Simulation summary

compound  symmetry  system  theory  result
(110)-oriented In$_{8}$Se surface  I4/mmm, no. 139  -  DFT (r2SCAN)  surface energy 0.3 J/m²
InGa3As4  P-43m  interstitial P  the study of a defect in DD-RSH-CAM (with r²SCAN+rVV10's lattice and size correction)  DD-RSH-CAM donor ionization energy 0.01 eV; E$_{A}$ − E$_{VBM}$ of the defect (DD-RSH-CAM) 1.13 eV; distance of the deepest charge transition level from the closer band edge, calculated with DD-RSH-CAM 0.01 eV
BaSrCaMoO$_{6}$  F$\bar{4}$3m, no. 216  gap: HSE06  the Bethe-Salpeter equation (on r²SCAN's bands, from HSE06's gap)  optical gap (first bright exciton, based on the HSE06 fundamental gap) 3.05 eV
(001)-oriented Ba$_{7}$Eu(O$_{2}$)$_{8}$ surface  Cm, no. 8  -  DFT (r2SCAN)  surface energy 0.3 J/m²